- amorphous SiO2 with 4.1 OH per nm², reaction [C2H3O2]* + AlMe3 → Me* + [C2H3O2]AlMe2 (AlMe3 = trimethylaluminium) at a full inhibitor layer of acetic acid (bound by AcOH + OH* → C2H3O2* + H2O; 3.4 per nm²), less one molecule per cell,, 1.45 nm² cell, gas at 10 Pa: transition-state theory on HSE06-D3(BJ)//r²SCAN+rVV10 (remark: not checked against measurements; from a constrained structure, not a true saddle; one patch of a glass that a learned potential made; the slab has a lower form; with estimated vibrations) log10 of net reaction events per site per second at 150 °C, disregarding competing reactions -2.4, log10 of net reaction events per site per second at 250 °C, disregarding competing reactions -2.2, log10 of net reaction events per site per second at 350 °C, disregarding competing reactions -2.0